Computed values

## Hg₃ZnSe₄ in R3m
Stillinger-Weber (force field) results
lowest optical phonon at the zone centre (negative if imaginary): 30.40 cm⁻¹

## As2Te5 in Fdd2
GGA-PBEsol results
remark: without LO-TO splitting
top optical phonon: 211 cm-1